Computed values

NiSi in Pnma, orthorhombic, P hopping between interstitial positions, in its equilibrium configuration P kicks out a host Ni atom and occupies its site
functional: r2SCAN
remark: not checked against measurements; reaching this path from the most stable site may cost more
Em in the (001) plane (w/o ZPE): 1.84 eV
migration energy Em within the (001) plane including zero-point energy: 1.83 eV

Ti2AlC in P6_3/mmc, hexagonal, O hopping between interstitial positions
functional: r2SCAN
remark: not checked against measurements; reaching this path from the most stable site may cost more
Em in the (001) plane (w/o ZPE): 1.43 eV
migration energy Em within the (001) plane including zero-point energy: 1.42 eV

TiAl3 in I4/mmm, tetragonal, C hopping between interstitial positions
functional: r2SCAN
remark: not checked against measurements
Em in the (001) plane (w/o ZPE): 2.20 eV
migration energy Em within the (001) plane including zero-point energy: 2.16 eV

TaN in P-6m2, hexagonal, C hopping between interstitial positions, in its equilibrium configuration C kicks out a host N atom and occupies its site
functional: r2SCAN
remark: not checked against measurements; a lower path may have been missed
Em in the (001) plane (w/o ZPE): 2.76 eV
migration energy Em within the (001) plane including zero-point energy: 2.68 eV

TiAlN2 in I4_1/amd, tetragonal, O hopping between interstitial positions, in its equilibrium configuration O kicks out a host N atom and occupies its site
functional: r2SCAN
remark: not checked against measurements; by separate channels that join only at a higher energy
Em in the (001) plane (w/o ZPE): 2.34 eV
migration energy Em within the (001) plane including zero-point energy: 2.33 eV